Formula & Space group & System & Theory & Result \\
\hline
Fe$_{3}$HfNbRh & R3m, No. 160 & double counting: fixed, bands: r2scan, kelvin: 600 & r2SCAN+DMFT at 600 K with a fixed double counting & relative DMFT spectral weight of the magnetic ions at the poorer gap edge (taken as 0 for no gap or a gap set by a wide band) 0.00 % \\
LaMnNi$_{2}$ & P2/c, No. 13 & - & DFT (r2SCAN) & magnetic moment per atom 0.0 μB per atom \\